| Formula | Symmetry | Case | Method | Remark | Mean in-plane stress, positive in tension [GPa] |
|---|---|---|---|---|---|
| In4N2PSb | P3m1, no. 156 | -3% biaxial (0001) strain at constant perpendicular cell length | PBEsol | - | -5.273 |
| SnIrTe | P2_1/c, no. 14 | -3% (001) biaxial strain | PBEsol | - | -8.656 |
| ZnSr2Te2F2 | P-4m2, no. 115 | +3.6% (100) biaxial strain | TM | - | 3.416 |
| ZrTe | P4/nmm, no. 129 | -2.4% (001) biaxial strain | r2SCAN+D3(BJ) | - | -5.587 |
| Sb2S2Se | R-3m, no. 166 | -2.25% biaxial (0001) strain at constant perpendicular cell length | rVV10 | - | -2.930 |
| thortveitite (Sc2Si2O7) | C2/m | +3% biaxial strain in the (100) plane | r²SCAN | - | 7.849 |
| SnGe3S2Se2 | R3m, no. 160 | -1.5% biaxial (0001) strain at constant perpendicular cell length | HSE06 | - | -1.964 |
| Ni2PdHfGe2 | P4mm, no. 99 | +2% (001) biaxial strain | PBEsol | - | 2.513 |
| NiIrBa2O6 | Fm-3m, no. 225 | +1% (001) biaxial strain | HSE06 | doubtful: two programs disagree under PBEsol | 2.074 |
| rhombohedral BiBaO3 | R-3, no. 148 | +1.5% (11-20) biaxial strain | r²SCAN | - | 2.064 |
| SiO2 | P2_1/c, no. 14 | -1.6% (001) biaxial strain | Vashishta (force field) | - | -0.907 |
| AlNaSe2 | C2/c, no. 15 | +1.6% (001) biaxial strain | r2SCAN-L | - | 0.527 |
| V2SrO6 | C2/m, no. 12 | +2.4% biaxial (010) strain at constant perpendicular cell length | r²SCAN | doubtful: two programs disagree under PBEsol | 1.512 |